{"formula": "InGaZnO4 (amorphous, low density, 5.53 g/cm³)", "case": "O atom (bonded to 3 In at 2.02 to 2.12 Å), defect-free, quenched sample 8", "xc": "HSE06 on r2SCAN geometries", "remark": "such values missed their lab check; a learned potential made the glass", "¹⁷O quadrupolar coupling constant C_Q [MHz]": 5.51}